* Rh2Ge3O10 (space group C2/m): DFT (r2SCAN) ρ 6.42 g/cm3, signed distance to the hull of all other phases (positive above) 82 meV atom⁻¹, crystal binding energy relative to isolated atoms 4.79 eV/atom
* CsNb₂S₄ (space group #187): DFT (r2SCAN) (remark: the magnetic order is undecided) site magnetic moment (max.) 0.15 Bohr magnetons, net magnetization 0.00 T, Fermi-level spin polarization magnitude 36 %, E(lowest non-FM order) − E(FM) 7 meV per magnetic atom